Calculated properties

We ran ωB97X-D3(BJ) on gaseous Ir(PMe3) (name: (trimethylphosphine)iridium) and found that its Hirshfeld atomic charge of Ir is -0.24 e, its Hirshfeld charge on the trimethylphosphine ligand is 0.24 e, its Hirshfeld spin population on the Ir atom is 1.01 and its sum of Hirshfeld atomic spin populations over the PMe3 ligand is 0.00.

When osmium on the silicon site in low quartz (silicon(IV) oxide) (M_tot = 0 μ_B at q = 0, M_tot = 1 μ_B at q = -1, metastable state at q = -1) is calculated with HISS (remark: the spin is unsure; a lower electronic state was found; the carrier changes its orbital on the way; a real capture probably passes through an excited state; such barriers missed their lab check, and real ones can be far lower), the Marcus barrier for conduction-band electron capture by the 0 charge state is 0.22 eV and the nonradiative hole capture barrier in the Marcus approximation, charge state -1 before capture is 2.11 eV.

We ran r²SCAN+rVV10 on GaMe3 adsorbed on Si(100)-(2×1), with one Cl on each dimer atom (not dissociated, surface concentration 0.85E14 cm-2) (remark: at best metastable, as a reacted form is lower in r2SCAN+rVV10) and found that its adsorption-induced deformation energy of the surface is 0.00 eV, its energy cost of distorting the adsorbate from its free geometry to its adsorbed geometry is 0.01 eV, its interaction energy of the deformed adsorbate and surface is -0.38 eV and its change in nonlocal dispersion energy on adsorption is -0.24 eV.

When a regular Si-O bond near the interface of HfO2/SiO2 on Si0.75Ge0.25(001) strained to Si (0.5 Å into the amorphous SiO2 from interface 1, the upper (001) face of Si0.75Ge0.25 against SiO2, total charge 0, reaction: Si-O + H2O → Si-OH + H-O) is calculated with HSE06 + transition-state theory with a kT/h prefactor (remark: one path at one site in one model; may include a change elsewhere in the stack; not checked against measurements), the log10 of the ZPE-corrected forward rate constant in s⁻¹ at 125 °C is -19.7 and the log10 of the ZPE-corrected forward rate constant in s⁻¹ at 400 °C is -6.1.

We ran optB88-vdW//rev-vdW-DF2 on loss of one H atom from adsorbed Cu(C2H5) to the surface, forming Cu(C2H4)* and H*, on Al-terminated CuAl2(001) (θ phase) (remark: this method puts whole depositions too far uphill) and found that its reaction energy with each species adsorbed separately is 0.23 eV.

When the gas-phase reaction Cr(CO)5(PMe3) → Cr(CO)5 + PMe3 is calculated with a collision-limit estimate on r²SCAN-D4//PBE0-D3(BJ) (remark: not checked against measurements), the common logarithm of an upper bound on the high-pressure-limit rate constant in s⁻¹ at 200 °C is -4.9, the common logarithm of an upper bound on the high-pressure-limit rate constant in s⁻¹ at 300 °C is -0.8 and the common logarithm of an upper bound on the high-pressure-limit rate constant in s⁻¹ at 400 °C is 2.0.

When the fcc Cu(111) / L12 Al3Zr(111) junction (sequence from the lowest layer up, 16:3 near-coincidence of surface cells, strains within 0.5%, 30° rotation between one crystal's close-packed rows and the next's) is calculated with r2SCAN (remark: an idealized interface), the interface interlayer spacing, Cu below, Al3Zr above is 2.26 Å, the smallest Cu–Al spacing between the lower Cu and the upper Al3Zr is 2.39 Å and the smallest Cu–Zr spacing between the lower Cu and the upper Al3Zr is 2.60 Å.

When the reaction O-H* + SnBr4 → O-SnBr3* + HBr (first ligand exchange) on hydroxylated wurtzite ZnO(0001), with 5.6 bridging OH per nm² (1.08 nm² cell) is calculated with rev-vdW-DF2//r²SCAN+rVV10 (remark: not checked against measurements; the polar slab has an unscreened field), the adsorption energy prior to reaction, negative for binding is -2.47 eV, the net reaction energy including product desorption, from separated reactants to separated products is -0.06 eV, the energy change from the separated reactants to the separated products, at the energetically preferred site found is -1.05 eV, the reaction energy to the adsorbed product state, referenced to the separated reactants, before desorption is -0.42 eV and the ΔE_des of the gaseous product is 0.36 eV.